Simulation summary

Task: estimate the MS2 result for CrB-type CaSi (Cmcm).
Answer: average DOS within approximately ±0.4 eV of the Fermi level 0.359 states/eV per atom

Q: What does PBE give for CdI2-type PtSe2 (biaxially strained by -1.5% in the (0001) plane)?
A: The average DOS within approximately ±0.4 eV of the Fermi level is 0.248 states/eV per atom.

Task: estimate the PBEsol result for Tl2Pt10AsP (Pmmm).
Answer: average DOS within approximately ±0.4 eV of the Fermi level 0.251 states/eV per atom

Task: estimate the LDA result for Ta_Zr in Ti2Zr2HfN5 (C2/m) (Ta doping level: 25%).
Answer: average DOS within approximately ±0.4 eV of the Fermi level 0.385 states/eV per atom